DFT results

When the (Au_Si + Sb_Si) complex in Si-I (charge -1, spin 1/2, about Cs symmetry, nucleus: Si with 4 Si at 2.36 to 2.37 Å, 5.89 Å from the atom with the most spin, mean of 2 alike) is calculated with HSE06 (remark: the isotropic part lacks core polarization), the smallest-magnitude principal value of the ²⁹Si hyperfine tensor is -27.9 MHz, the middle principal silicon-29 HFC value by magnitude is -28.8 MHz and the largest-magnitude principal component of A(²⁹Si) is -41.1 MHz.
When Ru on Si's site in 4H-SiC in P63mc (4H polytype, charge -1, spin 1/2, on the hexagonal site of Si, about Cs symmetry, nucleus: Si with 4 C at 1.86 to 1.90 Å, 3.09 Å from the atom with the most spin) is calculated with HSE06 (remark: the isotropic part lacks core polarization), the smallest-magnitude principal value of the ²⁹Si hyperfine tensor is -19.8 MHz, the middle principal silicon-29 HFC value by magnitude is -20.5 MHz and the largest-magnitude principal component of A(²⁹Si) is -24.3 MHz.